DFT results

1. InSe monolayer, free-standing, with one top-side Se point vacancy and one Au atom, at the first-order saddle point of the penetration path: r2SCAN+rVV10 energy required to deform the sheet 0.28 eV
2. single Cs adatom on a free-standing pristine hexagonal SiO2 bilayer, at the first-order saddle point of the penetration path: r2SCAN+rVV10 energy required to deform the sheet 0.68 eV
3. single Sn atom on Se-deficient freestanding monolayer 1T-PtSe2, with a closest pair of Se atoms removed from the top and bottom surfaces, at the first-order saddle point of the penetration path: r2SCAN+rVV10 energy required to deform the sheet 2.12 eV
4. single Sr atom on freestanding 1H-WS2 monolayer with an S divacancy formed by removing the top and bottom S atoms of one column, at the first-order saddle point of the penetration path: r2SCAN+rVV10 energy required to deform the sheet 6.41 eV
5. one Cr atom on free-standing pristine monolayer 1T-SnS2, at the transition state for passing through: r2SCAN+rVV10 energy required to deform the sheet 4.48 eV
6. Cu adatom on free-standing graphene with a F-passivated six-atom pore (one ring missing), one F on each of the 6 rim atoms, at the first-order saddle point of the penetration path: r2SCAN+rVV10 energy required to deform the sheet 2.38 eV
7. one Nb atom on free-standing pristine monolayer 1H-WSe2, at the transition state for passing through: r2SCAN+rVV10 energy required to deform the sheet 3.19 eV
8. single Au atom on freestanding pristine monolayer GaSe, at the first-order saddle point of the penetration path: r2SCAN+rVV10 energy required to deform the sheet 1.81 eV
9. single Li adatom on suspended single-layer 1H-MoS2 containing one S vacancy in its upper face, at 4% biaxial tension, at the first-order saddle point of the penetration path: r2SCAN+rVV10 energy required to deform the sheet 1.90 eV
10. one Bi atom on free-standing monolayer 1H-WSe2 with one Se vacancy in the upper face, at the transition state for passing through: r2SCAN+rVV10 energy required to deform the sheet 6.95 eV
11. one Re atom on free-standing monolayer h-BN with a four-atom hole (one N and its three neighbours) whose 6 rim atoms are replaced by O, at the transition state for passing through: r2SCAN+rVV10 energy required to deform the sheet 0.27 eV
12. one Pd atom on free-standing pristine monolayer WSe2 in the 1H phase, under 4% biaxial tension, at the first-order saddle point of the penetration path: r2SCAN+rVV10 energy required to deform the sheet 4.77 eV
13. single Li atom on free-standing pristine h-BN monolayer, at the first-order saddle point of the penetration path: r2SCAN+rVV10 energy required to deform the sheet 4.75 eV
14. single W atom on free-standing pristine h-BN monolayer, at the first-order saddle point of the penetration path: r2SCAN+rVV10 energy required to deform the sheet 12.26 eV
15. one Rh adatom on free-standing monolayer h-BN with a four-atom hole (one N and its three neighbours) whose 6 rim atoms each carry one H, at the first-order saddle point of the penetration path: r2SCAN+rVV10 energy required to deform the sheet 0.48 eV
16. single Ni atom on freestanding 1H-MoSe2 monolayer with two adjacent Se column vacancies (four Se atoms missing), at the first-order saddle point of the penetration path: r2SCAN+rVV10 energy required to deform the sheet 0.26 eV